Computed values

- Cu4Cd2Si2Te7Se (P1): DFT (PBEsol) formation energy -0.08 eV per atom
- monoclinic SrAu3Si2 (C2/m): DFT (r2SCAN) formation energy -0.43 eV per atom
- monoclinic Y2Pt6Si (C2/m): DFT (r2SCAN) formation energy -1.15 eV per atom
- Sc2Se3 (R-3c): hybrid DFT (HSE06) formation energy -1.92 eV per atom
- tetragonal Sr2Ag3GaAl4 (P-4m2): PET-MAD-S 1.6 (machine-learned potential) formation energy -0.31 eV per atom
- tetragonal FrTl2Cl3 (I4/mmm): DFT (PBEsol) formation energy -1.26 eV per atom
- BiGaSnTe (R3m): r2SCAN+D3(BJ) formation energy -0.13 eV per atom
- monoclinic ZrMo2Se4Te2 (Cm), free-standing 2D crystal, layer number N = 1: rVV10 formation energy -0.47 eV per atom